Calculated properties

We ran r²SCAN+D4 on the (110) MgZnS2 surface (I-42d) (5.9 Å film) and found that its E_vac − E_CBM is 2.91 eV.